Calculated properties

1. Si: silicon with 1 N and 1 H added, and 3 Si removed, in charge state −2, structure dbcbec: PBEsol energy relative to the initial configuration -0.98 eV